Calculated properties

Formula & Space group & Functional & Average Bader charge of Hf [e] & Average Bader charge of Mn [e] \\
\hline
HfMn$_{12}$ & No. 5 & DFT (r2SCAN) & 1.42 & -0.12 \\